Simulation summary

* Ti4WCo3 (#123): DFT-r2SCAN rigidity modulus 77.2 GPa, Young's modulus (Y) 201 GPa, Poisson's ratio (μ) 0.30, theoretical density 8.16 g/cm³, bulk modulus B 168 GPa, AU 0.06